At the rSCAN level, CGePb [P3̄m1, trigonal] shows a near-Fermi-level density of states (DOS, window half-width ≈ 0.2 eV) of 0.156 states/eV per atom.

According to DFT (PBEsol), Pt₅W [Amm2, orthorhombic] has a calculated energy gap of 0.00 eV.

According to HSE06+D3(BJ), Pt₃S₃Se₅Sn [Pm, monoclinic] has a calculated energy gap of 0.82 eV.

According to DFT (PBEsol), BiNa₂S₂ScSe₂ [P2/m, monoclinic] (ε_biax = +1.5% in the (001) plane, all other strains zero) has a strong-absorption edge at α = 10 × 10⁴ cm⁻¹ of 2.262 eV, a reflectance at 589 nm of 35.39 %, a n(589 nm) of 3.929, an extinction coefficient at 589 nm of 0.164, a n(193 nm) of 1.126 and an extinction coefficient at 193 nm of 1.317.

According to DFT (r2SCAN), an isolated sheet of BiGeScTe₄ (biaxial strain ε∥ = +3%) (remark: doubtful) has an ionization energy of 6.11 eV.

At the hybrid DFT (HSE06) level, Au2C2N2SeS [Pm] shows a calculated energy gap of 2.84 eV.

At the SOGGA level, MgNa2SnS4 [P-42m] shows a V/N of 25.6 Å³/atom.

At the DFT (PBEsol) level, Ga₂O₆Sn₇ [C2/m, monoclinic] shows a V/N of 17.6 Å³/atom.